Calculated properties

| crystal | system | method | remark | mean La Born charge Z* parallel to a [e] | mean Born effective charge Z*_bb of La [e] | mean Z*_cc(La) [e] | mean Sc Born charge Z* parallel to a [e] | mean Born effective charge Z*_bb of Sc [e] | mean Z*_cc(Sc) [e] |
|---|---|---|---|---|---|---|---|---|---|
| perovskite-phase LaScO3 | (001) film, -1% epitaxial strain, P21/m structure, pseudocubic cell with a ≤ b | PBEsol on r2SCAN+rVV10 geometries | not checked against measurements | 4.30 | 3.98 | 4.33 | 4.10 | 4.06 | 4.01 |